Task: estimate the r²SCAN result for oxygen vacancy with incorporated hydrogen near the interface between amorphous Al₂O₃ and the amorphous InGa₃Zn₂O₈ beneath it (2.0 Å into the amorphous Al2O3 from interface 1) (remark: one site in one model; one charge is only metastable; the passivant doesn't stay bonded at the defect; includes a wider rearrangement of the stack; an unsure charge correction; the same calculation in HSE06 missed its lab check).
Answer: Fermi level above the amorphous InGa₃Zn₂O₈ VBM at which charge states +3 and +1 have equal formation energy 2.42 eV

Task: estimate the r²SCAN result for N_O defect near the interface between amorphous HfO₂ and the amorphous InGa₃Zn₂O₈ beneath it (6.4 Å into the amorphous InGa3Zn2O8 from interface 1) (remark: one site in one model; the glass itself may hold the carrier; the same calculation in HSE06 missed its lab check).
Answer: Fermi level above the amorphous InGa₃Zn₂O₈ VBM at which charge states +1 and 0 have equal formation energy 0.55 eV and Fermi level above the amorphous InGa₃Zn₂O₈ VBM at which charge states 0 and -1 have equal formation energy 0.98 eV